compound & space group & functional & result \\
\hline
tetragonal ordered BaSn$_{2.5}$Ge$_{0.5}$ & I4mm & r2SCAN meta-GGA & elastic tensor component C$_{11}$ 62.3 GPa; elastic tensor component C$_{12}$ 29.9 GPa; elastic tensor component C$_{13}$ 18.4 GPa; elastic tensor component C$_{33}$ 50.5 GPa; elastic tensor component C$_{44}$ 15.0 GPa; elastic tensor component C$_{66}$ 8.2 GPa \\
La6SeCl8 & R-3 & r2SCAN+rVV10 & average Bader volume of La 24.0 Å³; average Bader volume of Se 30.7 Å³; average Bader volume of Cl 29.8 Å³ \\